Calculated properties

When ordered Pd2Si0.75Ge0.25 [I4mm] is calculated with PET-OMat-S (machine-learned potential), the bulk modulus is 157 GPa. When CdCoSe4Sn [I-4] is calculated with r²SCAN (remark: not the ground state), the volume is 27.3 Å³ per atom. We ran PBEsol on Ti2CAs [R3m] and found that its volume is 12.9 Å³ per atom. When BaV2PdO8 [P-3] is calculated with PBEsol, the lowest optical phonon at the zone centre (negative if imaginary) is 70.71 cm⁻¹, the mean electronic relative permittivity is 5.705, the long-wavelength refractive index (mean over directions) is 2.388 and the birefringence (extraordinary less ordinary index) is -0.292. When Pb3HgS2Te2 [P3m1] (on the lattice of Cd3HgS2Te2) is calculated with r²SCAN, the theoretical band gap is 0.28 eV. When BaSrPt2Ge6 [Amm2] (-1.5% uniaxial strain along [001]) is calculated with PET-MAD-S 1.6 (machine-learned potential), the lowest optical phonon at the zone centre (negative if imaginary) is 65.61 cm⁻¹. When Mn2N (dimanganese nitride) [P63/mmc] (+3.6% biaxial strain in the (0001) plane) is calculated with TPSS, the density of states within about 0.2 eV of the Fermi level is 0.817 states/eV per atom, the energy relative to the unstrained cell is 40.27 meV/atom and the mean in-plane stress, positive in tension is 19.89 GPa. We ran PET-MAD-S 1.6+D3(BJ) (machine-learned potential) on Cd4PbSe3Te2 [Cm] and found that its shear modulus (Hill average) is 11.10 GPa, its Young's modulus (Hill average) is 29.77 GPa, its highest zone-centre vibration of the computed cell is 202.1 cm⁻¹, its Poisson's ratio (Hill average) is 0.341, its longitudinal speed of sound in a polycrystal is 2.768 km/s and its transverse speed of sound in a polycrystal is 1.361 km/s. When ordered Mg0.75Zn0.25O [Pmm2] (+3% biaxial strain in the (001) plane, other dimensions held) is calculated with WC, the theoretical smallest direct gap is 2.420 eV. As measured, AlSb (F-43m) has a smallest direct gap of 2.22 eV (300 K, optical). We ran TASK on AlSb (aluminum antimonide) [P42/mnm] and found that its theoretical smallest direct gap is 1.985 eV. When C5H3ClN2O2 [P1] (at 2 GPa) is calculated with r²SCAN+D3(BJ) (remark: without LO-TO splitting), the highest zone-center phonon is 3236 cm⁻¹. When Au3Ca2Si [R-3m] is calculated with PBEsol, the elastic constant C33 is 151.4 GPa, the elastic constant C44 is 34.00 GPa, the Drude plasma energy (mean over directions) is 5.504 eV, the Drude plasma energy (in the basal plane) is 5.048 eV, the Drude plasma energy (along c) is 6.318 eV and the resistivity times mean free path, ρλ (mean over directions) is 13.75 10⁻¹⁶ Ω m². When Ba2KO5Sb [Immm] is calculated with PBEsol, the electron effective mass is 0.47 electron masses. When ordered Hf0.5Zr1.5NbN3 [P-6m2] is calculated with r²SCAN, the formation energy is -1.67 eV per atom. We ran PET-OMat-S (machine-learned potential) on Ga3AlAs3N [Pmm2] and found that its formation energy is -0.32 eV per atom. We ran PBEsol on ordered Ta1.5Nb1.5Ir [R32] and found that its formation energy is -0.45 eV per atom. We ran EAM (force field) on MoPt2Co [P4/mmm] and found that its shear modulus (Hill average) is 49.41 GPa, its Young's modulus (Hill average) is 137.4 GPa, its elastic constant C11 is 320.9 GPa, its elastic constant C12 is 141.6 GPa, its elastic constant C13 is 193.8 GPa and its elastic constant C33 is 211.4 GPa. We ran r²SCAN on IrNiPdTa [I-4m2] (remark: without LO-TO splitting) and found that its highest zone-center phonon is 211 cm⁻¹. When CuHf2Zn [P4/mmm] is calculated with PBEsol (remark: without LO-TO splitting), the highest zone-center phonon is 170 cm⁻¹. We ran r²SCAN on K3Rh3Se5Te [Cm] (remark: doubtful) and found that its electron effective mass is 0.33 electron masses. We ran r²SCAN on SrZnPdGe2 [I-4m2] and found that its resistivity from phonons at 300 K (in the basal plane) is 22.80 μΩ cm, its resistivity from phonons at 300 K (along c) is 16.22 μΩ cm, its electron-phonon coupling constant λ is 0.442 and its electrons' mean free path at 300 K is 7.746 nm. We ran r²SCAN on CaNi2Si [Pmmn] (on the lattice of BaNi2Si) and found that its density of states within about 0.2 eV of the Fermi level is 0.438 states/eV per atom. We ran HSE06 on HgTe3Zn2 [C2] and found that its theoretical band gap is 1.17 eV. We ran r²SCAN on PbMg2ZnSeTe3 [Amm2] (on the lattice of HgMg2ZnSeTe3) and found that its mean distance to the nearest neighbour is 2.661 Å and its mean distance from the Pb site to its 4 nearest neighbours is 2.976 Å. When Cl6CsLiTe [P312] (at 2 GPa) is calculated with r²SCAN, the lattice constant a is 6.473 Å, the lattice constant c is 7.461 Å, the density is 2.945 g/cm³, the mean distance to the nearest neighbour is 2.594 Å, the shortest distance from Cs to its first shell of neighbours is 3.299 Å and the longest distance from Cs to its first shell of neighbours is 3.299 Å. When PtRu [P-3m1] is calculated with PBEsol, the phonon-limited resistivity at 300 K is 14.6 μΩ cm. When ScSnZn2 [P4/mmm] is calculated with r²SCAN, the density is 6.694 g/cm³, the mean distance to the nearest neighbour is 2.936 Å, the lattice constant a is 4.152 Å, the lattice constant c is 4.236 Å and the mean distance from the Zn site to its 12 nearest neighbours is 2.956 Å. We ran PBEsol+SOC on TaNb3S8 [R3m] and found that its density of states within about 0.4 eV of the Fermi level is 0.658 states/eV per atom. We ran PET-OMAD-S (machine-learned potential) on C2TiV [P4/mmm] and found that its bulk modulus is 254 GPa. We ran N12 on C4GePbSi4 [Cm] and found that its formation energy is 0.35 eV per atom. When AgCaSi3 [I4mm] is calculated with r²SCAN, the phonon-limited resistivity at 300 K is 29.3 μΩ cm. We ran PBEsol on SrSnO3 [Cmcm] and found that its lowest optical phonon at the zone centre (negative if imaginary) is 88.56 cm⁻¹.